## Ru [P63/mmc], adsorbed atomic B on the (0001) surface, unreconstructed, with the B step (close-packed, with a triangular microfacet), on the vicinal (01-19) surface with terraces 10.5 Å wide on average, between A and B steps in turn, one B per 8.1 Å of step, with B at the step, bonded to 1 Ru of the step's edge, 1 Ru of the terrace and 2 Ru of the step's foot
GGA-PBEsol results
remark: converged only to about 0.04 eV
work function change relative to the clean surface: 0.07 eV

## gallium vacancy near the interface of HfO2 with the (0001) surface of GaN, 0.9 Å into the GaN from interface 1, the Ga face, (0001), of GaN against HfO2, at a site bonded to 3 N + 1 O, Fermi level at the VBM of GaN, against α-Ga
r²SCAN results
remark: one site in one model; the defect moves or rebonds away from this site; includes a wider rearrangement of the stack; not checked against measurements
formation energy of the +2 charge state: 3.81 eV

## α-cristobalite SiO2(101) surface with 4.9 single silanol groups per nm², O atom (bonded to C and Ta; accepting an H bond from O; one of 5 alike) of intact adsorbed Ta(OMe)5, θ = 0.61 nm⁻²
r²SCAN on r²SCAN+rVV10 geometries results
O Bader charge (ground state): -1.19 e
QTAIM charge of O in the presence of the core hole, including the hole's charge: -0.70 e
adsorbate Bader electron gain in the core-hole state (overstates charge transfer): 0.10
initial-state ΔBE(O 1s) range across like atoms (max − min): 0.45 eV

## TiSi2(131) surface step SiIN(CH3)2(ad) → SiN(CH3)2(ad) + I(ad) (Strukturbericht C54, Si/Ti-terminated, cell edges a < b < c)
harmonic transition-state theory on RPBE//rev-vdW-DF2 results
remark: a bond is so stretched that an adsorbate may be little more than its pieces
base-10 logarithm of the forward reaction rate constant in s⁻¹ at 200 °C: 8.7
base-10 logarithm of the forward reaction rate constant in s⁻¹ at 300 °C: 9.4
base-10 logarithm of the forward reaction rate constant in s⁻¹ at 400 °C: 9.9

## Ir(111) surface with a 1/4 ML (2×2) oxygen overlayer in fcc hollow sites, O atom (in OS; bonded to S) of reacted SOCl2 (split into ClOS (on Ir and O) and Cl (on Ir)), θ = 0.98 nm⁻²
r²SCAN+rVV10 results
remark: other products may be lower
bond distance R(O–S): 1.43 angstrom
height above the topmost non-hydrogen atom of the adsorbate-free surface: 2.1 angstrom

## C_O with added H near the a-HfO2/a-InGaZn4O7 interface, 0.2 Å deep in a-HfO2, measured from interface 1
HISS results
remark: one site in one model; the glass itself may hold the carrier; the passivant doesn't stay bonded at the defect; includes a wider rearrangement of the stack; an unsure charge correction; the same calculation in HSE06 missed its lab check
trap energy E_T − E_V for the +7/+5 transition, with respect to the a-InGaZn4O7 valence band: 2.60 eV

## ScBr3 + GeH4 → ScHBr2 + GeH3Br (gas-phase ligand exchange)
PW6B95-D3(BJ)//ωB97X-D3(BJ) results
remark: not checked against measurements
Δ_rH(298 K): 149.4 kJ/mol

## a free-standing (111) film of 4 cation layers cut from brookite (Pbca) TiO2, indexed on a 9.2 × 5.4 × 5.1 Å cell, with 7 H2O taken up on each face per 74 Å² cell
r²SCAN+rVV10 results
remark: this method missed its lab check
surface energy σ (mean of both faces, relative to the crystal and free H2O at 0 K): -0.46 J/m2
energy of adsorption on the initially bare film, per H2O (negative when energetically favoured): -1.104 eV

## reaction Rh(CO)* → Rh* + CO* on Si-terminated MnP-type RhSi(011) (axes b < a < c) precovered with 2.5 Cl per nm², slab cell with a surface area of 1.58 nm²
harmonic transition-state theory on RPBE//rev-vdW-DF2 results
base-10 logarithm of the forward reaction rate constant in s⁻¹ at 200 °C: -1.2
base-10 logarithm of the forward reaction rate constant in s⁻¹ at 300 °C: 1.2
base-10 logarithm of the forward reaction rate constant in s⁻¹ at 400 °C: 2.9
log10 k_b (s⁻¹ per site, unit coverages) at 300 °C: 8.8

## SiH2I2 adsorbed on the CH3-precovered Si-terminated TaSi2(10-12) surface (7.9 CH3/nm²), slab cell with a surface area of 1.53 nm²
rev-vdW-DF2 results
remark: this method missed its lab check on clean surfaces; the surface itself rearranges; an adsorbed state may be short-lived; it may split as it lands; the layer has a lower arrangement that the search missed
E_ads (negative if bound): -0.45 eV

## solution-phase Si-Si bond oxidation of SiF3-SiH3 (Si cluster model, oxidizer: H2SO5, solvent: water), 1 mol dm⁻³ preassociated etchant, 3 further water molecules treated explicitly, oxidation in more than one elementary step
PBE0-D3(BJ)/SMD//B3LYP-D4 results
remark: this method missed its lab check
overall free-energy barrier ΔG‡ (25 °C, largest climb from the reactants or any earlier minimum): 62.5 kJ/mol
log10 of the pseudo-first-order Eyring rate constant per bond in s⁻¹ at 25 °C and 1 mol/L preassociated etchant: 1.8

## wurtzite OZn, Pb_Zn, charge +1, spin 1/2, about C3v symmetry, nucleus: Pb with 4 O at 2.17 to 2.19 Å, part of the defect and with the most spin
PBEsol on HSE06 geometries results
integrated spin magnetization in the atom's Voronoi volume: 0.182 electrons

## Al2O3 on Al0.25Ga0.75N(0001), Ga atom (bonded to 3 N at 1.94 to 1.97 Å and 1 S at 2.27 Å; bonded to the added S; 1.5 Å into the Al0.25Ga0.75N from the interface at the N face (000-1) of Al0.25Ga0.75N) at an N dangling bond (backed by three Ga) with S in place of the N (charge 0; 0.5 Å into the Al0.25Ga0.75N from the interface at the N face (000-1) of Al0.25Ga0.75N) in a stack
HSE06 ΔSCF results
remark: atoms' shifts narrowly missed their lab check; one small model of the interface; the glass has partly ordered
defect-induced shift in the Ga 2p binding energy of the same atom: 0.07 eV

## the gas-phase abstraction Cu(dmap)2 + OH → Cu(CH3N(CH3)CHCH(CH3)O)(dmap) + H2O, dmap: 1-dimethylamino-2-propoxide
PW6B95-D3(BJ)//ωB97X-D3(BJ) results
remark: the same calculation in ωB97M-V missed its lab check on activation energies; spin-contaminated
H(TS) − H(separated reactants) at 298 K on the singlet (S = 0) surface: -25.9 kJ/mol

## the reaction CHNH2* → NH2* + CH* on Si-terminated Mo5Si3(110)
rev-vdW-DF2 results
d_TS(C-N), breaking bond: 2.24 angstrom
absolute value of the transition-state imaginary frequency, frozen slab: 306 cm-1
total net Bader charge of the adsorbed species in the TS geometry: -1.18 e
ZPE difference between transition state and initial state: -0.14 eV

## amorphous In-Ga-Zn oxide (In:Ga:Zn = 1:1:4), O atom (bonded to 1 In, 2 Ga and 1 Zn; 2.58 Å from the defect) at interstitial H (charge +1; as a hydroxyl; nearest metals Zn at 2.4 Å, Ga at 2.4 Å, Zn at 2.6 Å, In at 2.7 Å and Ga at 2.8 Å)
HSE06 on r²SCAN geometries results
remark: such values missed their lab check; a learned potential made the glass; includes a lasting rearrangement of the glass
¹⁷O quadrupolar coupling constant C_Q: -2.40 MHz

## the aqueous cleavage of the Si-Si bond of Si(OH)3-SiH3 (a cluster model of silicon) by water (helped by H3PO4), 3 further explicit waters, etchant at 1 mol/L, associative path
ωB97M-V/SMD//B3LYP-D4 results
remark: this method missed its lab check
relative electronic energy of the adduct intermediate (separated reactants set to zero): 0.3 kJ/mol

## reaction Ni(CH2CHCH2)(Cp)* → Ni(CH2CHCH)(Cp)* + H* on Al/Ni-terminated NiAl(110) precovered with 2.1 CH3CH(CH2)CH3 per nm², slab cell with a surface area of 0.94 nm²
harmonic transition-state theory on RPBE//rev-vdW-DF2 results
remark: may be too fast, as any rise to the separated fragments isn't counted
log10(s_r) at 300 °C, with s_r the reactive sticking coefficient without blocking by the layer: -22.7

## amorphous InGaZnO4 of low density (5.24 g/cm³), O atom (bonded to 1 In, 1 Ga and 2 Zn; 3.43 Å from the defect) at interstitial H (charge -1; as a hydroxyl; nearest metals Zn at 2.5 Å, Zn at 2.6 Å, In at 2.8 Å, Ga at 2.9 Å and Zn at 3.1 Å)
r²SCAN results
remark: not checked against measurements; a learned potential made the glass; the structure isn't a minimum in HSE06; metals trap two of the electrons, and in HSE06 such forms are almost never as stable as charge +1; without the cell's charged background, about 0.2 eV higher per unit of positive charge; with the core hole its sign may differ
O 1s binding energy shift in the initial-state approximation, relative to the O mean in the pristine film: 0.19 eV
initial-state chemical shift of the O 1s XPS binding energy from the same atom's defect-free value: -0.11 eV

## amorphous In-Ga oxide (In:Ga = 1:5), Ga atom (bonded to 4 O at 1.85 to 1.89 Å) (the 3rd highest in coupling of 3 such), defect-free, quenched sample 7
LAK on r²SCAN geometries results
remark: such values missed their lab check; a learned potential made the glass
⁷¹Ga QCC (C_Q): 9.7 MHz

## 2H-WSe2 (P63/mmc) with 6.25% of the Se atoms replaced by S (2.0×10²¹ cm⁻³), layered bulk, neutral dopants in a periodic supercell, undoped r2SCAN+rVV10 lattice parameters, without SOC
r²SCAN on r²SCAN+rVV10 geometries results
remark: the same calculation in HSE06 missed its lab check
calculated shift in bandgap energy from the undoped to the doped crystal (host-like band edges): -0.001 eV

## bixbyite-structured In2O3 (111) surface without adsorbates, etch step *OH + *OH → *O + H2O(g) (H2O forming from OH and a neighbouring OH; once the site has reacted with 2 HCl), A_cell = 1.78 nm²
RPBE//r²SCAN+rVV10 results
remark: not checked against measurements; other bonds change too; the initial surface may have a lower form
reaction energy (to the separated products, at the best site found): 1.48 eV

## bare cubic TaN(100), distorted, N atom (bonded to 2 C and Hf) of intact adsorbed Hf(NEtMe)4, coverage 0.65 per nm²
r²SCAN+rVV10 results
remark: the thin slab distorts; the surface is metastable, as it has a lower form
bond distance R(N–C): 1.45 angstrom
bond distance R(N–Hf): 2.08 angstrom
height above the topmost non-hydrogen atom of the adsorbate-free surface: 4.2 angstrom

## a-In–Ga–Zn–O with cation ratio In:Ga:Zn = 1:4:1, O atom (bonded to 1 In, 1 Ga and 1 Zn; 2.90 Å from the defect) at interstitial H (charge -1; as H on metal; nearest metals Ga at 1.7 Å, Zn at 1.9 Å, Ga at 2.5 Å, Ga at 2.6 Å and Ga at 3.2 Å)
LAK on r²SCAN geometries results
remark: such values missed their lab check; a learned potential made the glass; usually not the lowest form at this charge
¹⁷O quadrupolar coupling constant C_Q: 3.91 MHz

## (111) SrF2 surface, reaction Sr* + F* + Hdmae(g) → Sr(dmae)* + HF(g) (dmae = 2-dimethylaminoethoxide) at a top Sr atom (originally bonded to 7 F), 1.29 nm² slab cell
rev-vdW-DF2//r²SCAN+rVV10 results
remark: not checked against measurements
ΔE_uptake of the ligand: 0.39 eV

## bare molybdenum (110) substrate, band of the antisymmetric C-H stretch of CH3 bonded to C (6 modes per cell) at the reacting site after the step SiH3(NiPr2) → SiH3* + NiPr2*, 1.1 nm² per periodic cell
r²SCAN+rVV10 results
remark: the product may have lower forms
mean bond distance of the stretching bonds: 1.092 angstrom
Cartesian interatomic force constant along the bond: 29.9 eV/Å²

## gaseous Ti(C5Me5)(OMe), name: methoxo(pentamethylcyclopentadienyl)titanium
binary-encounter-Bethe (BEB) theory on G0W0 levels//ωB97X-D3(BJ) results
remark: not checked against measurements
total electron-impact ionization cross section at 50 eV: 35.2 Å²
total electron-impact ionization cross section at 70 eV: 37.0 Å²
total electron-impact ionization cross section at 100 eV: 35.9 Å²
total electron-impact ionization cross section at 200 eV: 28.4 Å²
total electron-impact ionization cross section at 500 eV: 16.6 Å²
total electron-impact ionization cross section at 1000 eV: 10.1 Å²

## amorphous indium-zinc oxide (1:2 In:Zn), O atom (of a hydroxyl; neighbours Zn at 2.07 Å (which has 4 O), In at 2.17 Å (5 O), Zn at 2.21 Å (4 O); H at 0.974 Å; 0.97 Å from the defect) at an O vacancy holding two H (charge +2; as one H on metal and a hydroxyl; the missing O was bonded to 2 In and 2 Zn; nearest metals In at 2.1 Å, Zn at 2.1 Å, Zn at 2.4 Å, In at 2.8 Å and Zn at 3.0 Å)
LAK ΔSCF on r²SCAN geometries results
remark: a learned potential made the glass; without the cell's charged background, about 0.2 eV higher per unit of positive charge
O 1s binding energy relative to the average for oxygen in the defect-free film: 1.97 eV

## the reaction TaCl* → Ta* + Cl* on Al-terminated Al3Ta(110) precovered with 17.2 Al per nm², 1.4 nm² cell
RPBE//rev-vdW-DF2 results
remark: this method puts whole depositions too far uphill; the surface itself rearranges; an adsorbed state may be short-lived
reaction energy for separately adsorbed reactants and products: 1.44 eV

## H-terminated diamond(111) (one H per surface C atom), band of the rock of CH3 bonded to N (mixed with the antisymmetric N-C stretch of CH3 bonded to N; the 3rd highest in wavenumber of 4 such; 6 modes per cell) at the reacting site after the step C-H* + Hf(NMe2)4 → C-Hf(NMe2)3* + HNMe2, 0.9 nm² per periodic cell
r²SCAN+rVV10 results
remark: not checked against measurements; the product may have lower forms
IR intensity per cell with the field normal to the surface: 1.3 km/mol

## the reaction Cu(CH3C(O)CHC(CH2)O)(P(CH3)3)* → Cu(P(CH3)3)* + CH3C(O)CHC(CH2)O* on Al/Cu-terminated η2-CuAl(001) (axes b < c < a)
RPBE//rev-vdW-DF2 results
remark: a bond is so stretched that an adsorbate may be little more than its pieces
activation barrier relative to the adsorbed reactant: 0.00 eV

## Al-N bond breaking by H2O in the water-solvated Al(OH)F(H2O)-NHAl(OH)2(H2O) cluster model of AlN, 3 extra explicit H2O, pure water, hydrolysis reaction
ωB97M-V/SMD//B3LYP-D4 results
remark: this method missed its lab check; includes the metal's uptake of water; the metal may hold too few waters; forms with a further bridge, which can be much lower, were left out
G_rel of the reactant complex (RC) at 25 °C, with the infinitely separated reactants set to zero: -14.9 kJ/mol
free energy barrier to Al–N bond breaking measured from the isolated reactants at 25 °C: 38.6 kJ/mol
free energy of the product complex with respect to the isolated reactants at 25 °C: -64.2 kJ/mol